Calculated properties

Within r²SCAN, EuTeO4 [P2, #3] is found to have a saturation magnetization of 0.78 T and a DOS spin polarization at EF of 100 %. C22H30N12O8Zn [P-1, #2] was studied in r²SCAN, where its r2SCAN gap without SOC equals 3.60 eV. Within r2SCAN+rVV10, Au2InTe4 [I41/amd, #141] is found to have an average Au Bader charge of -0.18 e, an average In Bader charge of 0.72 e and an average Te Bader charge of -0.09 e. Within r2SCAN+rVV10, RbV3Sb5 [P6/mmm, #191] is found to have an antimony 5p occupation number per atom of 3.5 and a normalized first moment of the occupied Sb 5p projected density of states about EF of -3.26 eV. Within HSE06, aluminum monotelluride [P-3m1, #164] is found to have a calculated smallest direct gap of 2.18 eV, a calculated band gap in the presence of spin-orbit coupling of 1.43 eV and a calculated smallest same-k valence-to-conduction gap with SOC of 2.11 eV. chromium tantalate [P2/c, #13] was studied in r2SCAN+U, where its effective mass of electrons equals 1.80 m_e. Within r²SCAN, In2Al4O9 [P-3c1, #165] is found to have an oxygen 2p occupation number per atom of 5.1 and an oxygen 2p band centre (filled states only, valence band top at zero) of -2.38 eV. Within r²SCAN, HfTaNi4 [Imma, #74] is found to have a reflectivity (450 nm) of 53 %, a reflectivity (550 nm) of 44 %, a reflectivity (633 nm) of 42 % and a reflectivity (650 nm) of 42 %. Within r²SCAN, Ti4NbIr3 [Pmmm] (remark: metallic, and in good metals electrons carry most of the heat) is found to have a ratio of bulk to shear moduli (K/G) of 2.62, a longitudinal sound velocity vL of 5.22 km/s, a shear sound velocity of 2.62 km/s, a Debye velocity of 2.94 km/s, a Debye temp. of 353 K and a theoretical minimum κL of 0.95 W/mK. Within r2SCAN+rVV10, cesium arsenic bromide [P-3m1, #164] is found to have a shortest As–Br distance of 2.51 angstrom and a shortest Cs–Br distance of 3.75 angstrom. Within r²SCAN, Na2ZnTi3O8 [R3m] is found to have a mean Bader atomic volume of sodium of 8.7 Å³, a mean Bader atomic volume of zinc of 12.6 Å³, a mean Bader atomic volume of titanium of 6.9 Å³ and a mean Bader atomic volume of oxygen of 15.2 Å³. Within r²SCAN, Nb5Cu4Ge4 [I4/m, #87] is found to have a shortest Cu–Ge distance of 2.38 angstrom and a shortest Nb–Ge distance of 2.64 angstrom.